Simulation summary

With r²SCAN, we obtain for orthorhombic Sc2LiAlGa (space group #26) a mean interatomic distance between aluminum and its 9 nearest neighbouring atoms of 2.844 Å.